First-principles data

According to DFT (PBEsol), cadmium substituting for gallium in AlGaAg₂Se₄ in I-4, tetragonal (1 in every 4 substituted) has a substitution energy E_sub of 1.02 eV.
According to DFT (PBE), aluminum substituting for silicon in Ge₃Si in R3m, rhombohedral (1 in every 7 substituted) (remark: doubtful: it includes the strain energy of another functional's geometry) has a substitution energy E_sub of 0.24 eV.
According to DFT (LDA), chlorine substituting for oxygen in rutile SnO₂ (1 in every 32 substituted) (remark: doubtful: it includes the strain energy of another functional's geometry) has a substitution energy E_sub of 2.89 eV.
According to SevenNet-l3i5 (machine-learned potential), aluminum substituting for germanium in HfGeO₄ in I4₁/a, tetragonal (1 in every 4 substituted) has a substitution energy E_sub of -1.66 eV.